At the LAK level, orthorhombic Ti2Pd3NiGe3 (Amm2) shows a density of states within about 0.2 eV of the Fermi energy of 0.841 states/eV per atom.
At the r²SCAN level, hexagonal TiCu2Al (P63/mmc) (under biaxial strain of -1.5% in the (0001) plane) shows a density of states within about 0.2 eV of the Fermi energy of 0.422 states/eV per atom, an E_strained − E_unstrained of 6.964 meV atom⁻¹ and an average in-plane stress (tensile positive) of -4.977 GPa.
At the r²SCAN level, monoclinic Mn3FePt4 (P2/m) shows a density of states within about 0.2 eV of the Fermi energy of 0.448 states/eV per atom, a near-E_F spin polarization of -31.54 % and a maximum atom-resolved spin moment of 3.969 μ_B.
At the r2SCAN+SOC level, In3Ag2Co2Sb3 (P3m1) shows a density of states within about 0.2 eV of the Fermi energy of 0.503 states/eV per atom.
According to r2SCAN+SOC, delafossite PdCoO2 (R-3m) (+1% uniaxial strain parallel to [0001]) has a density of states within about 0.2 eV of the Fermi energy of 0.129 states/eV per atom.
At the PBEsol level, tetragonal MnRu3Al2 (P4/mmm) (same cell size and shape as MnCo3Al2) shows a density of states within about 0.2 eV of the Fermi energy of 0.584 states/eV per atom, a near-E_F spin polarization of 35.53 %, a maximum atom-resolved spin moment of 1.986 μ_B, a magnetocrystalline anisotropy energy (positive for an easy axis) of -0.012 meV atom⁻¹, a magnetocrystalline anisotropy energy density (positive for an easy axis) of -0.171 MJ/m³ and a μ_orb of the most magnetic element of 0.024 μ_B.
At the vdW-DF level, orthorhombic Ru4CoNi3 (Imm2) (20 GPa) shows a density of states within about 0.2 eV of the Fermi energy of 1.093 states/eV per atom, a near-E_F spin polarization of -6.42 % and a maximum atom-resolved spin moment of 0.728 μ_B.
According to r²SCAN, monoclinic TiNiAl6 (C2/m) (2.5 GPa) has a density of states within about 0.2 eV of the Fermi energy of 0.371 states/eV per atom.
At the mBEEF level, tetragonal SrLa3Mg4 (P4/mmm) shows a density of states within about 0.2 eV of the Fermi energy of 1.076 states/eV per atom.
According to mBEEF, rhombohedral Au5Sn (R32) (under biaxial strain of -3% in the (0001) plane) (remark: doubtful: the k-mesh, or the interpolation on it, may be too coarse) has a density of states within about 0.2 eV of the Fermi energy of 0.286 states/eV per atom.
At the r²SCAN level, tetragonal PtAu4Mg4 (I4/mmm) (same cell size and shape as PtAu4Ag4) shows a density of states within about 0.2 eV of the Fermi energy of 0.360 states/eV per atom.
At the HLE17 level, trigonal CoNiCuAl2 (P3m1) (12 GPa) shows a density of states within about 0.2 eV of the Fermi energy of 0.494 states/eV per atom.